crystal; case; theory; remark; Et − EV (0/-1, m-HfO₂) [eV]; Et − EV (-1/-2, m-HfO₂) [eV]
interstitial-type O defect near the interface of a monoclinic HfO₂(001) layer on non-crystalline SiO₂; 0.3 Å into the monoclinic HfO2 from interface 2, bonded to 2 Si at charge +2, bonded to 2 Si at charge -2; r2SCAN meta-GGA; "one site in one model; a metastable level in HSE06; the defect moves or rebonds away from this site; the same calculation in HSE06 missed its lab check"; 1.80; 1.50